| compound | space group | functional | result |
|---|---|---|---|
| ZnTi(BO$_{3}$)$_{2}$ | P2$_{1}$/c | r²SCAN shifted to the HSE06 gap | static refractive index n(0) 1.99; electronic contribution to the dielectric constant 3.97; optical constant n at 589 nm 2.05; birefringence in the long-wavelength limit 0.071; birefringence at 589 nm 0.087; V-number 25 |
| Na$_{2}$AlRh$_{2}$O$_{6}$ | C2/m | r2SCAN | magnetization M 0.00 μ_B/atom |